Computed values

protonolysis channel of the gas-phase SnCl4 + CH3CH(CH3)OH reaction leading to Sn(CH3CH(CH3)O)Cl3 + HCl by transition-state theory with Eckart tunneling on PW6B95-D3(BJ)//ωB97X-D3(BJ) (remark: the same calculation in ωB97M-V missed its lab check on rates) → log10 k at 100 °C (high-pressure limit, k in cm³ molecule⁻¹ s⁻¹) -21.2, log10 k at 200 °C (high-pressure limit, k in cm³ molecule⁻¹ s⁻¹) -19.9, log10 k at 300 °C (high-pressure limit, k in cm³ molecule⁻¹ s⁻¹) -19.0, log10 k at 400 °C (high-pressure limit, k in cm³ molecule⁻¹ s⁻¹) -18.4
gas-phase proton-transfer reaction GeH4 + (CH3)3CNH2 → GeH3NHC(CH3)3 + H2 by transition-state theory with Eckart tunneling on PW6B95-D3(BJ)//ωB97X-D3(BJ) (remark: the same calculation in ωB97M-V missed its lab check on rates) → log10 k at 100 °C (high-pressure limit, k in cm³ molecule⁻¹ s⁻¹) -40.4, log10 k at 200 °C (high-pressure limit, k in cm³ molecule⁻¹ s⁻¹) -34.8, log10 k at 300 °C (high-pressure limit, k in cm³ molecule⁻¹ s⁻¹) -31.1, log10 k at 400 °C (high-pressure limit, k in cm³ molecule⁻¹ s⁻¹) -28.4
gas-phase proton-transfer reaction W(CH3)4(NH2)2 + NH3 → W(CH3)3(NH2)3 + CH4 by transition-state theory with Eckart tunneling on PBE0-D3(BJ)//ωB97X-D3(BJ) (remark: the same calculation in ωB97M-V missed its lab check on rates) → log10 k at 100 °C (high-pressure limit, k in cm³ molecule⁻¹ s⁻¹) -22.2, log10 k at 200 °C (high-pressure limit, k in cm³ molecule⁻¹ s⁻¹) -20.7, log10 k at 300 °C (high-pressure limit, k in cm³ molecule⁻¹ s⁻¹) -19.5, log10 k at 400 °C (high-pressure limit, k in cm³ molecule⁻¹ s⁻¹) -18.7
exchange reaction Ir(CH3)3F3(g) + Al(CH3)3(g) → Ir(CH3)4F2(g) + Al(CH3)2F(g) by transition-state theory with Eckart tunneling on ωB97M-V//ωB97X-D3(BJ) (remark: not checked against measurements; part of the path wasn't followed, so the barrier may be higher; overstated, as the saddle lies below the reactants; the pair may be trapped as a complex; strong spin-orbit coupling is left out) → log10 k at 100 °C (high-pressure limit, k in cm³ molecule⁻¹ s⁻¹) -9.5, log10 k at 200 °C (high-pressure limit, k in cm³ molecule⁻¹ s⁻¹) -9.5, log10 k at 300 °C (high-pressure limit, k in cm³ molecule⁻¹ s⁻¹) -10.0, log10 k at 400 °C (high-pressure limit, k in cm³ molecule⁻¹ s⁻¹) -10.7
the gas-phase protolysis MoOCl4 + CH3SH → MoO(CH3S)Cl3 + HCl by transition-state theory with Eckart tunneling on CCSD(T)//ωB97X-D3(BJ) (remark: the same calculation in ωB97M-V missed its lab check on rates; its basis overbinds saddles with such heavy atoms, so the barrier is probably too low) → log10 k at 100 °C (high-pressure limit, k in cm³ molecule⁻¹ s⁻¹) -16.3, log10 k at 200 °C (high-pressure limit, k in cm³ molecule⁻¹ s⁻¹) -15.9, log10 k at 300 °C (high-pressure limit, k in cm³ molecule⁻¹ s⁻¹) -15.6, log10 k at 400 °C (high-pressure limit, k in cm³ molecule⁻¹ s⁻¹) -15.4
exchange reaction ZrCl4(g) + BBr3(g) → ZrBrCl3(g) + BBr2Cl(g) by transition-state theory with Eckart tunneling on r²SCAN-D4//ωB97X-D3(BJ) (remark: not checked against measurements) → log10 k at 100 °C (high-pressure limit, k in cm³ molecule⁻¹ s⁻¹) -16.9, log10 k at 200 °C (high-pressure limit, k in cm³ molecule⁻¹ s⁻¹) -16.4, log10 k at 300 °C (high-pressure limit, k in cm³ molecule⁻¹ s⁻¹) -16.2, log10 k at 400 °C (high-pressure limit, k in cm³ molecule⁻¹ s⁻¹) -15.9
the gas-phase protolysis MoO2(acac)2 + CH3OH → MoO2(CH3O)(acac) + Hacac, Hacac: acetylacetone (enol), acac: acetylacetonate by transition-state theory with Eckart tunneling on PBE0-D3(BJ)//ωB97X-D3(BJ) (remark: the same calculation in ωB97M-V missed its lab check on rates; overstated, as the saddle lies below the reactants) → log10 k at 100 °C (high-pressure limit, k in cm³ molecule⁻¹ s⁻¹) -12.9, log10 k at 200 °C (high-pressure limit, k in cm³ molecule⁻¹ s⁻¹) -13.3, log10 k at 300 °C (high-pressure limit, k in cm³ molecule⁻¹ s⁻¹) -13.6, log10 k at 400 °C (high-pressure limit, k in cm³ molecule⁻¹ s⁻¹) -13.7
gas-phase oxidative addition Ir(hfac)(CO)2 + N2H4 → Ir(hfac)(NH2)2(CO)2, hfac: hexafluoroacetylacetonate by transition-state theory with Eckart tunneling on r²SCAN-D4//ωB97X-D3(BJ) (remark: the same calculation in ωB97M-V missed its lab check on rates; spin-contaminated; may be far slower at low pressure) → log10 k at 100 °C (high-pressure limit, k in cm³ molecule⁻¹ s⁻¹) -34.0, log10 k at 200 °C (high-pressure limit, k in cm³ molecule⁻¹ s⁻¹) -29.8, log10 k at 300 °C (high-pressure limit, k in cm³ molecule⁻¹ s⁻¹) -27.1, log10 k at 400 °C (high-pressure limit, k in cm³ molecule⁻¹ s⁻¹) -25.2
the gas-phase protolysis Pt(CH3)3Cp + CH3SH → Pt(CH3S)(CH3)2Cp + CH4 by transition-state theory with Eckart tunneling on ωB97M-V//ωB97X-D3(BJ) (remark: this method missed its lab check on rates) → log10 k at 100 °C (high-pressure limit, k in cm³ molecule⁻¹ s⁻¹) -35.5, log10 k at 200 °C (high-pressure limit, k in cm³ molecule⁻¹ s⁻¹) -31.2, log10 k at 300 °C (high-pressure limit, k in cm³ molecule⁻¹ s⁻¹) -28.3, log10 k at 400 °C (high-pressure limit, k in cm³ molecule⁻¹ s⁻¹) -26.3
gas-phase proton-transfer reaction SiH2IOCH3 + CH3OH → SiH2(OCH3)2 + HI by transition-state theory with Eckart tunneling on PBE0-D3(BJ)//ωB97X-D3(BJ) (remark: the same calculation in ωB97M-V missed its lab check on rates) → log10 k at 100 °C (high-pressure limit, k in cm³ molecule⁻¹ s⁻¹) -20.4, log10 k at 200 °C (high-pressure limit, k in cm³ molecule⁻¹ s⁻¹) -19.2, log10 k at 300 °C (high-pressure limit, k in cm³ molecule⁻¹ s⁻¹) -18.5, log10 k at 400 °C (high-pressure limit, k in cm³ molecule⁻¹ s⁻¹) -17.9
gas-phase abstraction NbH3Cp2 + NH2 → NbH2Cp2 + NH3 by transition-state theory with Eckart tunneling on ωB97M-V//ωB97X-D3(BJ) (remark: not checked against measurements; overstated, as the saddle lies below the reactants) → log10 k at 100 °C (high-pressure limit, k in cm³ molecule⁻¹ s⁻¹) -11.5, log10 k at 200 °C (high-pressure limit, k in cm³ molecule⁻¹ s⁻¹) -11.7, log10 k at 300 °C (high-pressure limit, k in cm³ molecule⁻¹ s⁻¹) -11.8, log10 k at 400 °C (high-pressure limit, k in cm³ molecule⁻¹ s⁻¹) -11.8
reaction of MoO2I2 with SiH2Cl2 to form MoO2(SiHCl2)I and HI in the gas phase by transition-state theory with Eckart tunneling on PW6B95-D3(BJ)//ωB97X-D3(BJ) (remark: not checked against measurements) → log10 k at 100 °C (high-pressure limit, k in cm³ molecule⁻¹ s⁻¹) -36.2, log10 k at 200 °C (high-pressure limit, k in cm³ molecule⁻¹ s⁻¹) -31.6, log10 k at 300 °C (high-pressure limit, k in cm³ molecule⁻¹ s⁻¹) -28.7, log10 k at 400 °C (high-pressure limit, k in cm³ molecule⁻¹ s⁻¹) -26.6
the gas-phase silylation Sn(CH3)4 + Si2H6 → Sn(SiH3)(CH3)3 + SiH3CH3 by transition-state theory with Eckart tunneling on PW6B95-D3(BJ)//ωB97X-D3(BJ) (remark: not checked against measurements) → log10 k at 100 °C (high-pressure limit, k in cm³ molecule⁻¹ s⁻¹) -51.1, log10 k at 200 °C (high-pressure limit, k in cm³ molecule⁻¹ s⁻¹) -43.4, log10 k at 300 °C (high-pressure limit, k in cm³ molecule⁻¹ s⁻¹) -38.4, log10 k at 400 °C (high-pressure limit, k in cm³ molecule⁻¹ s⁻¹) -34.8
gas-phase proton-transfer reaction SiBr4 + PH3 → PH2SiBr3 + HBr by transition-state theory with Eckart tunneling on CCSD(T)//ωB97X-D3(BJ) (remark: the same calculation in ωB97M-V missed its lab check on rates; its basis overbinds saddles with such heavy atoms, so the barrier is probably too low) → log10 k at 100 °C (high-pressure limit, k in cm³ molecule⁻¹ s⁻¹) -35.1, log10 k at 200 °C (high-pressure limit, k in cm³ molecule⁻¹ s⁻¹) -30.5, log10 k at 300 °C (high-pressure limit, k in cm³ molecule⁻¹ s⁻¹) -27.4, log10 k at 400 °C (high-pressure limit, k in cm³ molecule⁻¹ s⁻¹) -25.3
gas-phase ligand exchange Ti(N(CH3)2)2Cl2 + SiH3N(CH3)2 → Ti(N(CH3)2)3Cl + SiH3Cl by transition-state theory with Eckart tunneling on PW6B95-D3(BJ)//ωB97X-D3(BJ) (remark: not checked against measurements) → log10 k at 100 °C (high-pressure limit, k in cm³ molecule⁻¹ s⁻¹) -24.9, log10 k at 200 °C (high-pressure limit, k in cm³ molecule⁻¹ s⁻¹) -23.2, log10 k at 300 °C (high-pressure limit, k in cm³ molecule⁻¹ s⁻¹) -22.2, log10 k at 400 °C (high-pressure limit, k in cm³ molecule⁻¹ s⁻¹) -21.4
gas-phase proton-transfer reaction NbF3I2 + HI → NbF2I3 + HF by transition-state theory with Eckart tunneling on CCSD(T)//ωB97X-D3(BJ) (remark: the same calculation in ωB97M-V missed its lab check on rates; its basis overbinds saddles with such heavy atoms, so the barrier is probably too low) → log10 k at 100 °C (high-pressure limit, k in cm³ molecule⁻¹ s⁻¹) -18.5, log10 k at 200 °C (high-pressure limit, k in cm³ molecule⁻¹ s⁻¹) -17.5, log10 k at 300 °C (high-pressure limit, k in cm³ molecule⁻¹ s⁻¹) -16.9, log10 k at 400 °C (high-pressure limit, k in cm³ molecule⁻¹ s⁻¹) -16.4